Simulation summary

the AlCu₂InS₂Se₂ (100) surface (space group C2) (13.8 Å film) was studied in HSE06, where its average nearest-neighbour interatomic distance equals 2.343 angstrom, its slab thickness between the outermost nuclei equals 13.94 angstrom and its minimum distance between any two atoms equals 2.210 angstrom. A neutral Se vacancy (V_Se) in CuSe₄Ta₄Te₄ (space group F4̄3m) (52-atom cell) was studied in r2SCAN, where its density of states N(E) averaged over approximately EF ± 0.4 eV equals 0.625 states/eV per atom. ZrMoO5 (space group C2/c) was studied in TPSSh, where its calculated bandgap energy equals 3.10 eV. Cu₃LaNiSc (space group P3m1) was studied in PBEsol, where its density of states N(E) averaged over approximately EF ± 0.4 eV equals 0.685 states/eV per atom and its ΔE_mix vs. P6/mmm LaScCu₄ and P6/mmm LaScNi₄ equals -5.509 meV per atom. Within rVV10, Cl substituting for Se (3-fold site) in laitakarite (Bi4Se3) (space group R-3m) (1 in 12) is found to have a ΔE_sub of -0.41 eV. Within r2SCAN, the Au₂NSr₄ (100) surface (space group I4/mmm) (5.1 Å film) is found to have a density of states N(E) averaged over approximately EF ± 0.2 eV of 0.759 states/eV per atom. Within r2SCAN, a neutral Cu-on-W antisite (Cu_W) (next to 4 Ag and 8 Al) in Ag₂Al₃CuW₂ (space group P4mm) (32-atom cell, from the pure elements) is found to have a defect formation enthalpy ΔHf of -0.86 eV. A neutral Hf vacancy (V_Hf) (13-fold site) in Al₂Hf₆Ru (space group P6̄2m) (27-atom cell) was studied in vdW-DF3-opt2, where its density of states N(E) averaged over approximately EF ± 0.4 eV equals 0.978 states/eV per atom. Within PBEsol, Br₄I₂K₂Te (space group C2/m) is found to have a ΔHf of -1.10 eV per atom. Within HSE06, the Ca₂O₄Zr (100) surface (space group Pbam) (11.4 Å film) is found to have a calculated minimum direct band gap of 3.845 eV. A freestanding sheet of Pt₄S₃Se₃Te₂ (space group Cm) (1 layer) was studied in r2SCAN+SOC (remark: doubtful), where its ionization energy equals 5.27 eV. Within PBEsol, the Ba₄BiOSb (100) surface (space group I4mm) (7.8 Å film) is found to have a WF of 2.71 eV. Within optB88-vdW, Tl on the Sn site (Tl_Sn) in FeNb₂PtSn₂ (space group Fdd2) (1 in 8) (remark: doubtful: it includes the strain energy of another functional's geometry) is found to have a ΔE_sub of 1.75 eV. Within r2SCAN+SOC, the (100) surface of BaHAt (space group P4/nmm) (7.1 Å film) (remark: doubtful: it includes the strain energy of another functional's geometry) is found to have a γ_surf of 0.37 J/m2. A neutral Cd vacancy (V_Cd) (site 1 of 2) in Cd₃Te₅Zn₂ (space group I4̄m2) (30-atom cell, from the pure elements) was studied in PET-OMat-S (machine-learned potential), where its defect formation enthalpy ΔHf equals 2.26 eV. A (110) surface slab of Co₂MgNb (about 11 Å thick) was studied in LDA, where its net magnetization equals 0.00 μB per atom.